Simulation summary

Calculations on lanthanum monoselenide (LaSe) [Fm-3m, #225] (at the lattice parameters of LaTe) with GGA-PBE yield a density of states within about 0.2 eV of the Fermi level of 0.855 states/eV per atom and a mean Fermi velocity of 4.987 10⁵ m/s.
Calculations on Ni2RuSi6 [P-3m1, #164] (ε_biax = +1.6% in the (0001) plane) with GGA-PBEsol yield a density of states within about 0.2 eV of the Fermi level of 0.273 states/eV per atom and a mean in-plane stress, positive in tension of 4.484 GPa.
Calculations on rutile tungsten dioxide [P42/mnm, #136] (ε_biax = -0.8% in the (001) plane) with GGA-PBEsol yield a density of states within about 0.2 eV of the Fermi level of 0.294 states/eV per atom, an energy relative to the unstrained cell of 3.244 meV/atom and a mean in-plane stress, positive in tension of -5.593 GPa.
With r²SCAN, we obtain for HfTiSe4 [R-3m] (at 6 GPa) a density of states within about 0.2 eV of the Fermi level of 0.478 states/eV per atom.
Calculations on PtFe2Mn [Pmm2, #25] (ε_biax = +3% in the (100) plane) with r²SCAN yield a density of states within about 0.2 eV of the Fermi level of 0.510 states/eV per atom, a spin polarisation near the Fermi level of -43.16 % and a largest spin moment on one atom of 3.727 μB.
Calculations on boron nitride (BN) [P-6m2, #187] (starting from the WC-type structure) with DFT-LDA yield a density of states within about 0.2 eV of the Fermi level of 0.208 states/eV per atom, a mean Fermi velocity of 8.820 10⁵ m/s and an energy relative to the P-6m2 structure of 2470 meV/atom.
With vdW-DF, we obtain for PdNiSi2 [Pmn21] (on the lattice of PdNiGe2) a density of states within about 0.2 eV of the Fermi level of 0.390 states/eV per atom.
With GGA-PBEsol, we obtain for ordered W0.25Mo0.75N [C2/m, #12] (ε_biax = -2.4% in the (100) plane) a density of states within about 0.2 eV of the Fermi level of 0.468 states/eV per atom, an energy relative to the unstrained cell of 27.33 meV/atom and a mean in-plane stress, positive in tension of -18.74 GPa.